Task: estimate the r2SCAN result for Sr6N3BrF2 (P-3m1).
Answer: average volume of strontium atoms by Bader partitioning 18.8 Å^3, average volume of nitrogen atoms by Bader partitioning 21.8 Å^3, average volume of bromine atoms by Bader partitioning 35.0 Å^3 and average volume of fluorine atoms by Bader partitioning 17.2 Å^3

Q: What does r2SCAN+U give for CsCrMoF6 (C2/c)?
A: The average volume of cesium atoms by Bader partitioning is 37.1 Å^3, the average volume of chromium atoms by Bader partitioning is 11.0 Å^3, the average volume of molybdenum atoms by Bader partitioning is 13.3 Å^3 and the average volume of fluorine atoms by Bader partitioning is 16.5 Å^3.

Q: What does r2SCAN give for NiSi3 (P2_1/m)?
A: The average volume of nickel atoms by Bader partitioning is 12.9 Å^3 and the average volume of silicon atoms by Bader partitioning is 14.3 Å^3.

Task: estimate the r2SCAN+rVV10 result for Tl3AsS3 (R3m).
Answer: average volume of thallium atoms by Bader partitioning 28.7 Å^3, average volume of arsenic atoms by Bader partitioning 19.5 Å^3 and average volume of sulfur atoms by Bader partitioning 26.5 Å^3

Q: What does r2SCAN give for Ni3Cu3In2 (Pmmm)?
A: The average volume of nickel atoms by Bader partitioning is 12.6 Å^3, the average volume of copper atoms by Bader partitioning is 12.4 Å^3 and the average volume of indium atoms by Bader partitioning is 14.9 Å^3.

Q: What does r2SCAN give for Y3Ag3Zn2 (P-62m)?
A: The average volume of yttrium atoms by Bader partitioning is 16.8 Å^3, the average volume of silver atoms by Bader partitioning is 26.9 Å^3 and the average volume of zinc atoms by Bader partitioning is 22.4 Å^3.

Q: What does r2SCAN give for TiWRh6 (P4/mmm)?
A: The average volume of titanium atoms by Bader partitioning is 9.0 Å^3, the average volume of tungsten atoms by Bader partitioning is 13.0 Å^3 and the average volume of rhodium atoms by Bader partitioning is 15.0 Å^3.

Task: estimate the r2SCAN+U result for ZnCoFe4O8 (R3m).
Answer: average volume of zinc atoms by Bader partitioning 8.4 Å^3, average volume of cobalt atoms by Bader partitioning 11.0 Å^3, average volume of iron atoms by Bader partitioning 8.0 Å^3 and average volume of oxygen atoms by Bader partitioning 12.3 Å^3